First-principles data

According to optB88-vdW//rev-vdW-DF2, the reaction dmbd* → CH3C(CH)C(CH2)CH3* + H* on Ru(10-11) (dmbd: 2,3-dimethylbutadiene) (remark: not checked against measurements) has a reaction energy relative to isolated adsorbed species, without coadsorbate interactions of -0.27 eV.